Simulation summary

[r2SCAN] BaSr3Mg2 in P4mm: Fermi-level DOS projected onto Ba 5d orbitals (per eV per Ba atom) = 1.13, Fermi-level DOS projected onto Sr 4d orbitals (per eV per Sr atom) = 1.01
[r2SCAN] B₄Ca₂Co₂Rh₃ in Fmmm: Fermi-level DOS projected onto Ca 3d orbitals (per eV per Ca atom) = 0.16, Fermi-level DOS projected onto Co 3d orbitals (per eV per Co atom) = 0.57, Fermi-level DOS projected onto Rh 4d orbitals (per eV per Rh atom) = 0.38, Fermi-level DOS projected onto B 2p orbitals (per eV per B atom) = 0.30
[r2SCAN] Ni₄YZn in Cmmm: Fermi-level DOS projected onto Y 4d orbitals (per eV per Y atom) = 0.40, Fermi-level DOS projected onto Ni 3d orbitals (per eV per Ni atom) = 0.73, Fermi-level DOS projected onto Zn 3d orbitals (per eV per Zn atom) = 0.016
[r2SCAN] BLa₂Rh₆ in Fm3̄m: Fermi-level DOS projected onto La 5d orbitals (per eV per La atom) = 0.30, Fermi-level DOS projected onto La 4f orbitals (per eV per La atom) = 0.028, Fermi-level DOS projected onto Rh 4d orbitals (per eV per Rh atom) = 0.96, Fermi-level DOS projected onto B 2p orbitals (per eV per B atom) = 0.23
[r2SCAN] FeCu4Au5 in P4/mmm: Fermi-level DOS projected onto Fe 3d orbitals (per eV per Fe atom) = 0.89, Fermi-level DOS projected onto Cu 3d orbitals (per eV per Cu atom) = 0.094, Fermi-level DOS projected onto Au 5d orbitals (per eV per Au atom) = 0.11
[r2SCAN] AlPd₃Sn₄Sr₂ in P4̄m2: Fermi-level DOS projected onto Sr 4d orbitals (per eV per Sr atom) = 0.35, Fermi-level DOS projected onto Pd 4d orbitals (per eV per Pd atom) = 0.24, Fermi-level DOS projected onto Al 3p orbitals (per eV per Al atom) = 0.17, Fermi-level DOS projected onto Sn 5s orbitals (per eV per Sn atom) = 0.054, Fermi-level DOS projected onto Sn 5p orbitals (per eV per Sn atom) = 0.47
[r2SCAN] MgNiGa2 in Cmcm: Fermi-level DOS projected onto Ni 3d orbitals (per eV per Ni atom) = 0.40, Fermi-level DOS projected onto Ga 4s orbitals (per eV per Ga atom) = 0.049, Fermi-level DOS projected onto Ga 4p orbitals (per eV per Ga atom) = 0.34
[r2SCAN] ScVRu in Cmcm: Fermi-level DOS projected onto Sc 3d orbitals (per eV per Sc atom) = 0.32, Fermi-level DOS projected onto V 3d orbitals (per eV per V atom) = 1.01, Fermi-level DOS projected onto Ru 4d orbitals (per eV per Ru atom) = 0.28
[r2SCAN] B₄Fe₂Mo in Immm: Fermi-level DOS projected onto Mo 4d orbitals (per eV per Mo atom) = 0.53, Fermi-level DOS projected onto Fe 3d orbitals (per eV per Fe atom) = 0.67, Fermi-level DOS projected onto B 2p orbitals (per eV per B atom) = 0.056
[r2SCAN] FeMnZn₆ in P4/mmm: Fermi-level DOS projected onto Mn 3d orbitals (per eV per Mn atom) = 0.68, Fermi-level DOS projected onto Fe 3d orbitals (per eV per Fe atom) = 0.73, Fermi-level DOS projected onto Zn 3d orbitals (per eV per Zn atom) = 0.009
[r2SCAN] Pt₆SiZn₅ in Immm: Fermi-level DOS projected onto Pt 5d orbitals (per eV per Pt atom) = 0.14, Fermi-level DOS projected onto Zn 3d orbitals (per eV per Zn atom) = 0.007, Fermi-level DOS projected onto Si 3p orbitals (per eV per Si atom) = 0.28
[r2SCAN] Pd₉SnTa₂ in P4/mmm: Fermi-level DOS projected onto Ta 5d orbitals (per eV per Ta atom) = 1.36, Fermi-level DOS projected onto Pd 4d orbitals (per eV per Pd atom) = 0.29, Fermi-level DOS projected onto Sn 5s orbitals (per eV per Sn atom) = 0.010, Fermi-level DOS projected onto Sn 5p orbitals (per eV per Sn atom) = 1.11